First-principles data

Calculations on an F atom (bonded to B) of intact adsorbed BF3 on fluorine-terminated m-HfO₂(001) with a bridging F density of 7.6 nm⁻² (adsorbed at an areal density of 0.95/nm²) with r2SCAN ΔSCF on r2SCAN+rVV10 geometries (remark: its lab check passed, but had no case like this; one of several forms of this termination; the surface is metastable, as it has a lower form) yield a F 1s BE (vs. E_vac of the adsorbate-free surface, one-point calibration to experiment) of 691.99 eV.
Calculations on the band of the O-H stretch of hydrogen-bonded OH bonded to Si (one mode per cell) at the reacting site after the step Hf-O-H* + Ti(OMe)4 → Hf-O-Ti(OMe)3* + MeOH (earlier: HfCl4 binds at O-H and loses Cl as HCl, then H2O replaces the grafted group's Cl with OH, releasing HCl (three times)) on (101)-oriented alpha-cristobalite SiO₂ with 4.9 Q3 Si-OH surface sites per nm² (in-plane cell area of 1.6 nm²) with r2SCAN+rVV10 (remark: such values missed their lab check in r2SCAN+rVV10; the product may have lower forms) yield a harm. freq. of 3090 cm-1 and a harmonic wavenumber after deuteration (H → D) of 2262 cm-1.
Calculations on a short-circuited stack of SrO-terminated SrRuO₃(001) bottom electrode, tetragonal P4mm PbTiO₃ (001) film and Pt(001) top electrode (TiO₂-ended film 17 cation planes thick, cubic perovskite SrRuO₃ and fcc Pt in-plane matched to the film, abrupt single-domain, polarization pointing down) with r2SCAN+rVV10 (remark: not checked against measurements; carriers spilled into the film in r2SCAN+rVV10, so barriers and fields reflect a pinned band edge, not the interface) yield an out-of-plane electric field in the film (negative when opposite to the polarization) of -3.3 MV/cm.
Calculations on a metal with a share of the trapped electrons at interstitial H (charge -1; with two electrons trapped on metals) in amorphous In-Ga-Zn oxide (In:Ga:Zn = 5:1:6) with LAK ΔSCF on r2SCAN geometries (remark: not checked against measurements; a learned potential made the glass; without the cell's charged background, about 0.2 eV higher per unit of positive charge; most sites may ionize in a larger cell; some sites aren't minima in HSE06; most sites include a lasting rearrangement of the glass; most sites are probably less stable than at charge +1) yield a Zn 2p core-level shift (CLS) averaged over 12 Zn sites and referenced to the mean Zn binding energy in the defect-free film of -0.19 eV, a lowest Zn 2p chemical shift from the mean zinc binding energy in the defect-free film (12 sites where the atom is zinc) of -0.64 eV and a Zn 2p core-level shift (CLS) from the mean Zn 2p BE of the defect-free film, maximum across the 12 sites that are Zn of 0.31 eV.
Calculations on a PKA on the Ga sublattice of GaSb [F4̄3m] (4-fold coordinated by Sb, 144 atoms in the cell, 0 K, knock-on direction ≈3° from [1̄1̄1̄] and 68° from an outward bond vector, Sb atom 4.5 Å ahead and 2.3 Å off that line, one run with recoil energy 6.31 eV) with PBEsol on r2SCAN geometries (remark: not checked against measurements) yield a maximum potential energy along the trajectory relative to the perfect crystal of 4.43 eV.
With B2GP-PLYP-D3(BJ)//ωB97X-D3(BJ), we obtain for the gas-phase dissociative ionization e⁻ + CoCp(C2Me2)(CO) → CoCp(CO)⁺ + MeC≡CMe + 2 e⁻ (C2Me2: 2-butyne) (remark: not checked against measurements; the double hybrid and the other functionals disagree; a ground state's spin is unsure) a reaction threshold energy from thermochemistry at 0 K of 9.60 eV.
Calculations on zb-GaN:Be,Si with Be on 16.7% and Si on 16.7% of cation sites (zero external stress, random alloy modelled by one Ga₃₂Be₈Si₈N₄₈ SQS) with DFT-LDA (remark: not checked against measurements) yield an energy referenced to the wurtzite polymorph of -19.4 meV per formula unit.
With HISS, we obtain for C at the Si site near the SiO₂/polar 4H-SiC interfaces, model no. 3 (within the 4H-SiC layer, 1.6 Å from its C-polar (0001̄) face adjoining SiO₂ at interface 2, site bonded to 4 C) (remark: one site in one model; includes a wider rearrangement of the stack; the same calculation in HSE06 missed its lab check) a Hubbard U of the defect level, U_eff, with q = -1 as the middle charge state of -0.83 eV.
With r2SCAN+rVV10, we obtain for a slab model of the tetragonal Hf₀.₅Zr₀.₅O₂ (100) surface (P42/nmc, free-standing, 8 cation layers) (orientation referred to a 3.6 Å × 3.6 Å × 5.2 Å cell, cation planes alternately Hf and Zr, 1 surface O replaced 1:1 with NH per 37 Å² on each face) (remark: not checked against measurements; it may have no barrier to the lower form; only metastable) a mean cation–N bond length for N with cation coordination number 4, film interior of 2.15 Å and an average Bader charge of μ4-N in the interior of the film of -1.63 e.
With r2SCAN on r2SCAN+rVV10 geometries, we obtain for a Cl atom (in ClH2Si; bonded to Si) of reacted SiH2Cl2 (split into ClH2Si (on Si) and Cl (on Si)) on unpassivated Si(111) surface in the 2×2 adatom–rest-atom structure (adsorbed at an areal density of 0.65/nm²) (remark: the real surface's full reconstruction is left out; other products may be lower) a Bader atomic charge q(Cl) in the electronic ground state of -0.77 e, a QTAIM charge of Cl in the presence of the core hole, including the hole's charge of -0.01 e and a Bader electrons gained by the adsorbate upon core-hole creation (overestimates the charge transfer) of 0.50.
With DD-PBE0 on HSE06 geometries, we obtain for Zr on Y's site next to Zr on Y's site in cubic Y2O3 [Ia-3] (charge -1, spin 1/2, on the Y site with 6 O at a mean 2.28 Å and the Y site with 6 O at a mean 2.28 Å, about C1 symmetry, nucleus: Zr with 6 O at 2.10 to 2.81 Å, part of the defect, 3.49 Å from the atom with the most spin) a Voronoi spin population of the atom of 0.005 electrons.
Calculations on the Mg_Al defect in ordered In₀.₅Al₀.₅P [P4̄m2] with r2SCAN meta-GGA yield a number of unpaired electrons (q = 0) of 1, a number of unpaired electrons (q = -1) of 0.0 and a Mg site-projected magnetic moment inside the PAW augmentation sphere, defect charge 0 of 0.00 μB.
With r2SCAN+rVV10, we obtain for a short-circuited metal-ferroelectric-metal capacitor with (001)-oriented Pca21 Hf₀.₅Zr₀.₅O₂ and RuAl(110) electrodes (8 cation planes thick, ordered alloy, CsCl-type RuAl strained to fit the film, abrupt single-domain model, polarization counted from cubic fluorite, with 1/2 O removed and 1/2 N added for each outermost cation at its top interface, polarized away from the top interface) (remark: not checked against measurements) an n-type Schottky barrier shift at the top interface with respect to the stoichiometric case of 0.00 eV.
Calculations on a heterobilayer of ZrSSe atop SnS₂ obtained from AbC CbA stacking by shifting the upper layer 5/6 of the cell's long diagonal, Se-Zr-S from the bottom (sites lettered from the bottom, anions upper-case, strained to a shared lattice, AbC AcB at 1/3) with r2SCAN+rVV10 (remark: not checked against measurements) yield an energy measured from that of the AbC AcB stacking sequence of 39.25 meV per unit cell, a vdW gap d_vdW (atomic plane to atomic plane) of 3.457 Å and a change in electrostatic potential from the bottom vacuum to the top vacuum of -24.0 mV.
Calculations on the second intermediate in the aqueous cleavage of the Si-Ge bond of SiH-Ge at a corner of a ten-atom cage cut from silicon and capped with H, as on a (111) face, with Si elsewhere (a cluster model of SiGe) by F⁻ (3 further explicit waters, etchant at 1 mol/L, associative path; at this point: with the bond broken and a new group on the center) with ωB97M-V/SMD//B3LYP-D4 yield a Wiberg index of the scissile Si–Ge bond to the leaving group of 0.08, a charge of the central Si in Knizia's intrinsic atomic orbital scheme of 0.66 e, an IAO-derived partial atomic charge on the Ge being displaced of -0.30 e and a Wiberg bond index (WBI) for the new Si-F bond of 0.51.
Calculations on Cu(acac)2 adsorbed on Al-terminated θ-CuAl2(001) precovered with 16.4 H per nm² (1.83 nm² cell, acac: acetylacetonate) with rev-vdW-DF2 (remark: this method missed its lab check on clean surfaces; the surface itself rearranges; the layer rearranges into a higher form than its reference, and a lower one may exist; it may split as it lands; may include a further rebuilding of the surface; the clean surface was searched harder than the layer; it binds differently on the clean surface) yield a change in adsorption energy relative to the clean surface (positive = weaker binding) of 0.44 eV.
Calculations on InAlP2 (P-4m2) with Se on 6.25% of the P sites (1.4×10²¹ cm⁻³) (ordered alloy, periodic array of neutral dopants, at the undoped r2SCAN lattice, no spin-orbit coupling) with HSE06 on r2SCAN geometries (remark: not checked against measurements) yield a Fermi level position above the conduction band edge of the undoped host in the rigid-band approximation (RBA) at the same electron count of 0.415 eV and a DOS(E_F) of the pristine host under equivalent rigid-band electron doping of 6.9e+21 per eV per cm³.
Calculations on N diffusion along the Σ5 (001) twist grain boundary in fcc Cu with r2SCAN meta-GGA (remark: this method missed its lab check; may depend on the cell's width) yield an E_m of interstitial N along [310] of 0.48 eV and an E_m of interstitial N along [1̄30] of 0.49 eV.
Calculations on a NH₂-treated Si dangling bond (N3 back-bonded) near the Si₃N₄/GaN interface on the polar faces (depth 5.1 Å in a-Si₃N₄ from interface 2 with the N face (0001̄) of GaN) with HISS (remark: one site in one model; shallow levels aren't counted; a lower structure may be missing) yield an equilibrium defect charge state across the full band gap of GaN of 0.00 e.
With one-shot HSE06 on r2SCAN+rVV10 orbitals and geometries, we obtain for a free-standing (101) film of 6 cation layers cut from anatase (I41/amd) TiO2 (2×1 cell, bare, doped with 1 Al for Ti and 1 F for O per 39 Å² cell, dopants in the outermost cation layer) (remark: the same calculation in r2SCAN+rVV10 missed its lab check) a ΔE_seg vs. mid-slab site (< 0 if segregation is favored) of -0.235 eV per Al.
With r2SCAN+rVV10, we obtain for the Ag(111)/w-Ga₀.₆₇Sc₀.₃₃N(0001)/Ag(111) capacitor in short circuit (8 cation layers thick, ordered alloy with zigzag minority-cation chains, fcc Ag strained to match the film, abrupt interfaces, single domain, layers numbered from the interface the polarization points away from) (remark: not checked against measurements) an out-of-plane polar cation–anion displacement in cation layer 7 of 0.55 Å and an out-of-plane polar cation–anion displacement in cation layer 8 of 0.62 Å.
With r2SCAN on HSE06 geometries, we obtain for the Zn_Al–C_Al center in α-Al₂O₃ [R3̄c] (charge +2, spin 1, about C1 symmetry, nucleus: Al with 6 O at 1.79 to 2.00 Å, 3.32 Å from the atom with the most spin) (remark: the isotropic part lacks core polarization) a ²⁷Al isotropic hyperfine coupling constant of -13.0 MHz and a ²⁷Al anisotropic hyperfine constant b (A∥ = a + 2b) of 0.49 MHz.
Calculations on an O atom (bonded to 3 In; 3.42 Å from the defect) at interstitial H (charge +1; as a hydroxyl; nearest metals In at 2.6 Å, In at 2.7 Å, In at 2.8 Å, In at 2.9 Å and In at 2.9 Å) in In₂O₃ with an amorphous structure with r2SCAN meta-GGA (remark: such values missed their lab check; a learned potential made the glass) yield a ¹⁷O quadrupolar coupling constant C_Q of 6.21 MHz and an EFG tensor asymmetry of 0.19.
Calculations on a Ga atom (bonded to 5 O at 1.89 to 2.16 Å) in amorphous Ga2O3 (defect-free, quenched sample 5) with r2SCAN with semicore states (remark: such values missed their lab check; a learned potential made the glass) yield a ⁷¹Ga quadrupolar coupling constant C_Q of 9.2 MHz.
With harmonic transition-state theory on r2SCAN+rVV10//rev-vdW-DF2, we obtain for MoOI* → MoI* + O* on the Si-terminated Mo₅Si₃(110) surface (remark: the same calculation in rev-vdW-DF2 missed its lab check on barriers) a log10(k_1/s⁻¹), forward step, T = 200 °C of 7.6, a log10(k_1/s⁻¹), forward step, T = 300 °C of 8.5, a log10(k_1/s⁻¹), forward step, T = 400 °C of 9.1 and a log10 k_b (s⁻¹ per site, unit coverages) at 300 °C of 7.3.
Calculations on initially bare InP(110), after adsorbing 0.7 O per nm² (1.47 nm² cell) with rev-vdW-DF2//r2SCAN+rVV10 (remark: r2SCAN+rVV10 missed its lab check on level shifts; this coverage is unstable against its neighbours, or a lower structure was missed) yield a ΔE_vac vs. the unmodified surface (referenced to the potential deep in the slab) of 0.25 eV.
Calculations on the Hᵢ–Mn_Ga center in GaN (charge +1, spin 2, about Cs symmetry, nucleus: Ga with 4 N at 1.93 to 1.95 Å, 3.32 Å from the atom with the most spin, mean of 2 alike) with HSE06 hybrid DFT yield a ⁶⁹Ga nuclear quadrupole coupling eQV_zz/h of -5.58 MHz, an asymmetry parameter of the electric-field-gradient (EFG) tensor of 0.89, a Voronoi spin population of the atom of 0.011 electrons, a s-projected spin magnetization within the atom's PAW sphere of 0.004 electrons, a PAW-sphere p spin population of the atom of 0.006 electrons and a N_d↑ − N_d↓ in the atom's PAW sphere of 0.002 electrons.
With r2SCAN+rVV10 + transition-state theory with a kT/h prefactor, we obtain for model 2 of the a-HfO₂/a-SiO₂ interface with a nearby oxygen vacancy (5.3 Å into the amorphous SiO2 from interface 1, total charge 0, reaction: Si-Si + H2O → Si-OH + H-Si) (remark: one path at one site in one model; not checked against measurements) a log10 of the zero-point-energy-corrected forward reaction frequency in Hz (s⁻¹) at 125 °C of 2.0, a log10 of the zero-point-energy-corrected forward reaction frequency in Hz (s⁻¹) at 400 °C of 6.7, a log10 of the backward rate constant in s⁻¹, including ZPE correction, at 125 °C of -21.8 and a log10 of the backward rate constant in s⁻¹, including ZPE correction, at 400 °C of -7.4.
Calculations on an O atom (bonded to 2 Ga and 2 Zn; to 1 Ga and 2 Zn without the defect; 3.23 Å from the defect) at an O vacancy (charge 0; the missing O was bonded to 1 Ga and 2 Zn; nearest metals Zn at 1.3 Å, Ga at 1.6 Å, Ga at 2.8 Å, Zn at 2.9 Å and Zn at 3.4 Å) in amorphous In-Ga-Zn oxide (In:Ga:Zn = 1:3:6) with r2SCAN meta-GGA (remark: such values missed their lab check; a learned potential made the glass) yield a ¹⁷O quadrupolar coupling constant C_Q of 2.64 MHz and an EFG tensor asymmetry of 0.88.
Calculations on the Hᵢ–C_N center in AlN (charge +4, C1 symmetry, local vibrational mode: the 2nd highest of 4, a bend or wag of H across its bond to C) with HSE06 at r2SCAN's lattice (remark: the structure may be metastable in r2SCAN) yield a harm. freq. of 1354 cm-1.
With DFT-LDA, we obtain for polar orthorhombic (Pca21) HfO₂ with Gd on 6.25% of the cation sites and compensating vacancies on 1.56% of the O sites ((111) thin film, in-plane biaxial strain -2%, one Hf₃₀Gd₂O₆₃ quasirandom supercell, homogeneous ferroelectric switching along the Pbcm path in which O²⁻ penetrates the cation planes) (remark: the same calculation in r2SCAN+rVV10 missed its lab check; real films switch at far lower fields) an intrinsic coercive field for forward switching, from the steepest slope of the energy path of 17.3 MV/cm and an E_c,int from the path's maximum slope, backward direction of 17.0 MV/cm.
Calculations on Al on La's site next to Ge on La's site in hexagonal La2O3 [P-3m1] (charge -1, C1 but nearly Cs symmetry, local vibrational mode: the 2nd highest of 4, mainly a stretch of O-Al) with PBEsol at r2SCAN's lattice (remark: its lab check passed, but had no case like this) yield a harm. freq. of 638 cm-1.